Within r2SCAN, H added to a threefold-coordinated C atom (bonded to three Si) near the 4H-SiC(11-20)–SiO2 interface (interface 2, 0.9 Å inside the 4H-SiC) (remark: one site in one model; a lower structure may be missing; the same calculation in HSE06 missed its lab check) is found to have a binding energy (positive if bound) relative to interstitial H 6.8 Å into the 4H-SiC (Fermi level at the VBM of 4H-SiC) of 2.95 eV, a binding energy (positive if bound) relative to interstitial H 6.8 Å into the 4H-SiC (Fermi level at mid-gap of 4H-SiC) of 4.25 eV and a binding energy (positive if bound) relative to interstitial H 6.8 Å into the 4H-SiC (Fermi level at the CBM of 4H-SiC) of 2.12 eV.